| crystal | method | remark | d<sub>TS</sub>(Br-H), breaking bond [Å] | magnitude of the imaginary frequency at the transition state in the rigid-slab approximation [cm⁻¹] | net QTAIM charge on the adsorbate in the transition state [e] | zero-point energy contribution to the forward activation barrier [eV] |
|---|---|---|---|---|---|---|
| the reaction HBr* → Br* + H* on Si-terminated HfSi(210) (axes b < c < a) | rev-vdW-DF2 | the saddle is mainly another motion than the bond's breaking | 1.46 | 243 | -0.03 | -0.03 |